a-InGaZnO4 (low density, 4.75 g/cc), O atom (bonded to 2 In, 1 Ga and 1 Zn at 1.88 to 2.31 Å), pristine, quenched model 2 | r²SCAN with semicore states (remark: such values missed their lab check; a learned potential made the glass) | quadrupole coupling C_Q of ¹⁷O: -2.41 MHz